Simulation summary

When Ca2ZrS4 (Pbam) (calculated at 300 K) is calculated with DFT-r2SCAN, the phononic part of the thermal conductivity is 2.6 W/(m·K), the κ_lat without phonon-isotope scattering is 2.6 W/(m·K), the κ_lat (grain size 100 nm) is 2.0 W/(m·K), the thermal diffusivity α (lattice only) is 1.5 mm²/s, the constant-volume heat capacity is 1.66 MJ/(m³ K) and the heat-capacity-weighted anharmonic linewidth (% of frequency) is 4.1. When SiAsS (P-1) (at 600 K) is calculated with r²SCAN+rVV10, the lattice contribution to the thermal conductivity parallel to a is 3.3 W/(m·K), the lattice thermal conductivity κl in the b direction is 8.8 W/(m·K) and the κL,c is 2.0 W/(m·K). We ran DFT-r2SCAN on CuAs2O6 (C2/m) (at 600 K) and found that its phononic part of the thermal conductivity is 7.1 W/(m·K), its κ_lat without phonon-isotope scattering is 7.1 W/(m·K), its κ_lat (grain size 100 nm) is 5.6 W/(m·K), its thermal diffusivity α (lattice only) is 1.9 mm²/s, its constant-volume heat capacity is 3.75 MJ/(m³ K) and its heat-capacity-weighted anharmonic linewidth (% of frequency) is 2.6. When Ca6MnN5 (P63/mcm) (calculated at 300 K) is calculated with DFT-r2SCAN, the lattice contribution to the thermal conductivity parallel to a is 4.8 W/(m·K), the lattice thermal conductivity κl in the b direction is 4.8 W/(m·K) and the κL,c is 5.8 W/(m·K). We ran r²SCAN+rVV10 on LaYTe3 (Cmcm) (at 600 K) and found that its phononic part of the thermal conductivity is 0.73 W/(m·K), its κ_lat without phonon-isotope scattering is 0.73 W/(m·K), its κ_lat (grain size 100 nm) is 0.64 W/(m·K), its thermal diffusivity α (lattice only) is 0.60 mm²/s, its constant-volume heat capacity is 1.22 MJ/(m³ K) and its heat-capacity-weighted anharmonic linewidth (% of frequency) is 5.1. We ran r²SCAN+rVV10 on La3Cu3Bi4 (I-43d) (at 600 K) and found that its phononic part of the thermal conductivity is 1.3 W/(m·K), its κ_lat without phonon-isotope scattering is 1.4 W/(m·K), its κ_lat (grain size 100 nm) is 1.1 W/(m·K), its thermal diffusivity α (lattice only) is 0.81 mm²/s, its constant-volume heat capacity is 1.64 MJ/(m³ K) and its heat-capacity-weighted anharmonic linewidth (% of frequency) is 2.4. When NiCoGaO4 (P4122) (calculated at 600 K) is calculated with r²SCAN+U, the lattice contribution to the thermal conductivity parallel to a is 20 W/(m·K), the lattice thermal conductivity κl in the b direction is 20 W/(m·K) and the κL,c is 20 W/(m·K). When Mg(IO3)2 (P21) (at 300 K) is calculated with DFT-r2SCAN, the phononic part of the thermal conductivity is 2.5 W/(m·K), the κ_lat without phonon-isotope scattering is 2.5 W/(m·K), the κ_lat (grain size 100 nm) is 1.9 W/(m·K), the thermal diffusivity α (lattice only) is 1.2 mm²/s, the constant-volume heat capacity is 2.12 MJ/(m³ K) and the heat-capacity-weighted anharmonic linewidth (% of frequency) is 2.4. When AgBiP2S6 (P-1) (at 300 K) is calculated with r²SCAN+rVV10, the phononic part of the thermal conductivity is 0.82 W/(m·K), the κ_lat without phonon-isotope scattering is 0.82 W/(m·K), the κ_lat (grain size 100 nm) is 0.61 W/(m·K), the thermal diffusivity α (lattice only) is 0.50 mm²/s, the constant-volume heat capacity is 1.64 MJ/(m³ K) and the heat-capacity-weighted anharmonic linewidth (% of frequency) is 5.1. When Ba4Ta2WO12 (R3m) (at 600 K) is calculated with DFT-r2SCAN, the lattice contribution to the thermal conductivity parallel to a is 2.1 W/(m·K), the lattice thermal conductivity κl in the b direction is 2.1 W/(m·K) and the κL,c is 1.3 W/(m·K). We ran DFT-r2SCAN on YSb5O12 (R-3m) (at 300 K) and found that its phononic part of the thermal conductivity is 1.3 W/(m·K), its κ_lat without phonon-isotope scattering is 1.3 W/(m·K), its κ_lat (grain size 100 nm) is 1.2 W/(m·K), its thermal diffusivity α (lattice only) is 0.55 mm²/s, its constant-volume heat capacity is 2.31 MJ/(m³ K) and its heat-capacity-weighted anharmonic linewidth (% of frequency) is 7.5. We ran r²SCAN+rVV10 on GaGeS (R-3m) (at 600 K) and found that its lattice contribution to the thermal conductivity parallel to a is 9.8 W/(m·K), its lattice thermal conductivity κl in the b direction is 9.8 W/(m·K) and its κL,c is 1.4 W/(m·K). When KTlO (C2/m) (calculated at 300 K) is calculated with r²SCAN+rVV10, the lattice contribution to the thermal conductivity parallel to a is 1.5 W/(m·K), the lattice thermal conductivity κl in the b direction is 3.6 W/(m·K) and the κL,c is 2.1 W/(m·K). We ran DFT-r2SCAN on Al5As3Se3 (Pmm2) (calculated at 600 K) and found that its lattice contribution to the thermal conductivity parallel to a is 11 W/(m·K), its lattice thermal conductivity κl in the b direction is 4.4 W/(m·K) and its κL,c is 6.2 W/(m·K). When SrCuCrS3 (P21/m) (at 600 K) is calculated with DFT-r2SCAN, the phononic part of the thermal conductivity is 1.5 W/(m·K), the κ_lat without phonon-isotope scattering is 1.5 W/(m·K), the κ_lat (grain size 100 nm) is 1.2 W/(m·K), the thermal diffusivity α (lattice only) is 0.71 mm²/s, the constant-volume heat capacity is 2.12 MJ/(m³ K) and the heat-capacity-weighted anharmonic linewidth (% of frequency) is 6.2. When ZnCr2Se2S2 (F-43m) (calculated at 600 K) is calculated with DFT-r2SCAN, the phononic part of the thermal conductivity is 6.3 W/(m·K), the κ_lat without phonon-isotope scattering is 6.4 W/(m·K), the κ_lat (grain size 100 nm) is 3.2 W/(m·K), the thermal diffusivity α (lattice only) is 3.0 mm²/s, the constant-volume heat capacity is 2.10 MJ/(m³ K) and the heat-capacity-weighted anharmonic linewidth (% of frequency) is 1.7.